DFT results

uncovered (0001) face of ruthenium, C atom (bonded to 3 H and N; one of 4 alike) of intact adsorbed Zr(NEtMe)4, 0.63 nm⁻² coverage | RPBE ΔSCF on r2SCAN+rVV10 geometries (remark: its lab check passed, but had no case like this) | C 1s core-level binding energy (CLBE, Fermi-level reference, aligned to one measured peak): 285.31 eV
ferroelectric o-phase (Pca21) Hf$_{0.5}$Zr$_{0.5}$O$_{2}$ (001) layer between two grounded N-terminated TiN (111) contacts, 8 cation planes thick, ordered alloy, rock-salt TiN strained to fit the film, abrupt single-domain model, polarization counted from cubic fluorite, with 1/2 O added and 1/2 H added for each outermost cation at its top interface, polarized away from the top interface, at the interface that the polarization points toward | r2SCAN+rVV10 (remark: not checked against measurements; an electrode reconstructed; the film reconstructed here) | N$_{contacts}$/A for O(film)–Ti(electrode): 1.3 per nm² | minimum O(film)–Ti(electrode) interatomic distance d$_{min}$: 1.97 Å | ⟨d⟩ of O(film)–Ti(electrode) contacts: 1.97 Å | N$_{contacts}$/A for Hf(film)–N(electrode): 5.0 per nm² | minimum Hf(film)–N(electrode) interatomic distance d$_{min}$: 2.29 Å | ⟨d⟩ of Hf(film)–N(electrode) contacts: 2.50 Å
Cu(NO$_{3}$)$_{2}$(H$_{2}$O)$_{4}$(aq) + NO$_{3}$⁻ = Cu(NO$_{3}$)$_{3}$(H$_{2}$O)$_{3}$⁻ + H$_{2}$O, ligand, in any protonation state: nitrate | r2SCAN-D4/SMD//B3LYP-D4 with 12 explicit outer waters (remark: the same calculation in ωB97M-V/SMD missed its lab check; the method's mean absolute error on like measurements is 2.9 log units) | log10 K$_{assoc}$ at T = 25 °C: 1.6
(-111) facet of HfF$_{4}$, reaction Hf* + F* + Sn(acac)2(g) → Hf(acac)* + SnF(acac)(g) at a top Hf atom (originally bonded to 6 F), 1.78 nm² slab cell | rev-vdW-DF2//r2SCAN+rVV10 (remark: not checked against measurements) | energy of reaction for ligand uptake: -0.94 eV